First-principles data

crystal  system  method  remark  lower limit of log10 of the uptake rate on bare Si over that on HfO2 (400 °C)  lower limit of log10 of the uptake rate on bare Si over that on HfO2 (500 °C)  lower limit of log10 of the uptake rate on bare Si over that on HfO2 (600 °C)  upper limit of log10 of the uptake rate on bare Si over that on HfO2 (400 °C)  upper limit of log10 of the uptake rate on bare Si over that on HfO2 (500 °C)  upper limit of log10 of the uptake rate on bare Si over that on HfO2 (600 °C)
bare Si(100), with buckled dimers (p(2×2)) versus amorphous HfO2 with 6.7 OH per nm²  initial uptake of SiH3Cl with no inhibitor, precursor at 10 Pa  transition-state theory on r2SCAN+rVV10 (no better than guessing on published processes)  this method missed its lab check on sticking probabilities; first steps on ideal surfaces, not a film's selectivity; one patch of a glass that a learned potential made; the limits are for a further step that takes 1 s or no time; this approach missed its lab check on selectivity; uptake on HfO2 may be too low  -0.4  -0.4  -0.8  4.1  4.2  3.3